Zr5Pb3Se (P63/mcm), P substituting for Se, 1 in 4
functional: MS1
N(E) within ~0.4 eV of EF: 0.487 states/eV per atom